DFT results

When the reaction Hf(acac)3* + F* + Sn(acac)2(g) → Hf(acac)4* + SnF(acac)(g) at a top Hf atom (originally bonded to 6 F; already out on the surface, 6.3 Å from its lattice site) on fluorinated monoclinic HfO2(-111), with 18.3 F per nm² (in a rebuilt form of the surface, 1.31 nm² cell) is calculated with HSE06-D3(BJ)//r2SCAN+rVV10 (remark: not checked against measurements; a state may be metastable; crowded by its periodic images; the surface has many rebuilt forms, and lower ones may exist; the surface is metastable, as it has a lower form), the reaction energy of the ligand's uptake is 0.48 eV.